Computed values

[r2SCAN] Y3Ni4B4C3 (I4/mmm): E_f = -0.6 eV atom⁻¹
[r2SCAN] TaNbON (50% Ta) (P21/c), disordered solid solution: E_f = -2.1 eV atom⁻¹
[r2SCAN+U] Ni0.25Zn0.75CO3 (R-3c), disordered solid solution: E_f = -1.6 eV atom⁻¹
[r2SCAN+rVV10] AcHAt2 (R3m): E_f = -1.3 eV atom⁻¹
[r2SCAN] thortveitite-type Sc2Si2O7: E_f = -3.4 eV atom⁻¹
[r2SCAN+rVV10] Bi2Te3-type In2Te3 (R-3m): E_f = -0.4 eV atom⁻¹; vs observed: In2Te3 (F-43m): formation enthalpy -47 kcal/mol (298 K)
[r2SCAN+rVV10] Tl2SrGeO4 (Pmn21): E_f = -1.8 eV atom⁻¹
[r2SCAN] Mg0.625Zn0.375SiP2 (I-42d), disordered solid solution: E_f = -0.5 eV atom⁻¹
[r2SCAN] V2RhC (P63/mmc): E_f = -0.5 eV atom⁻¹
[r2SCAN] rhombohedral BaTiO3: E_f = -3.4 eV atom⁻¹; vs observed: BaTiO3 (P4mm): formation enthalpy -1659.8 kJ/mol, or -3.4405 eV/atom (298 K)
[r2SCAN+rVV10] PdCrTe4 (P2/m): E_f = -0.4 eV atom⁻¹
[r2SCAN] BaSrTi2O6 (P4/mmm): E_f = -3.4 eV atom⁻¹
[r2SCAN] Ag1.25Cu0.75CdGeS4 (Pmn21), random alloy: E_f = -0.5 eV atom⁻¹
[r2SCAN] Ag0.492Rh0.508 (Fm-3m), random alloy: E_f = 0.2 eV atom⁻¹
[r2SCAN] Bi2MoO6 (Cmce): E_f = -1.7 eV atom⁻¹
[r2SCAN+rVV10] TaSeS (P-3m1): E_f = -1.1 eV atom⁻¹
[r2SCAN] ZnSn0.625Ge0.375P2 (I-42d), disordered solid solution: E_f = -0.3 eV atom⁻¹
[r2SCAN] Cu2V6O15 (P-1): E_f = -2.3 eV atom⁻¹
[r2SCAN+rVV10] Sr6PdP (C2/m): E_f = -0.5 eV atom⁻¹
[r2SCAN] CuFeSe2 (P-42m): E_f = -0.4 eV atom⁻¹
[r2SCAN+rVV10] CdSnAsP (I212121): E_f = -0.2 eV atom⁻¹
[r2SCAN+rVV10] ordered ZnTe0.25Se0.75 (R3m): E_f = -0.7 eV atom⁻¹
[r2SCAN] Hf0.875Zr0.125SiO4 (I41/amd), disordered solid solution: E_f = -3.4 eV atom⁻¹
[r2SCAN+rVV10] Ti2PoSe6 (C2/m): E_f = -0.9 eV atom⁻¹